DFT results

DFT (r2SCAN) run on rhombohedral Co3OPt in R-3m finished: G-modulus = 52 GPa, Young's modulus (Y) = 142 GPa
DFT (r2SCAN) run on orthorhombic Ga2O9Sn2Ti2 in Pbam finished: G-modulus = 57 GPa, Young's modulus (Y) = 145 GPa
r2SCAN+rVV10 run on monoclinic AgF7Hf in P2_1 finished: G-modulus = 23 GPa, Young's modulus (Y) = 58 GPa
DFT (PBEsol) run on tetragonal Ag6Al2Re in I4/mmm finished: G-modulus = 41 GPa, Young's modulus (Y) = 111 GPa